Simulation summary

[r2SCAN+rVV10] monoclinic Ge2S6Te [#5]: volume = 25 Å³ per atom
[r2SCAN] monoclinic SrTe2Zn [#9]: volume = 33 Å³ per atom
[r2SCAN] orthorhombic Co4Ge2MnTi [#38], NSP calculation: volume = 12 Å³ per atom
[r2SCAN+U] monoclinic CrO7P2 [#4]: volume = 12 Å³ per atom